Calculated properties

According to r2SCAN, an In atom (with a share of the trapped electrons; neighbours O at 2.09, 2.18, 2.24 and 2.26 Å; nearest metal Zn at 2.82 Å; 4.88 Å from the defect) at interstitial H (charge -1; as a hydroxyl; nearest metals Ga at 2.4 Å, Ga at 2.5 Å, Zn at 2.5 Å, Ga at 2.8 Å and In at 2.8 Å) in amorphous InGaZnO4 quenched at 3 K/ps (remark: a learned potential made the glass; the structure isn't a minimum in HSE06; metals trap two of the electrons, and in HSE06 such forms are almost never as stable as charge +1; includes a lasting rearrangement of the glass) has an additional s electron count in the atom's sphere compared with its defect-free value of 0.07.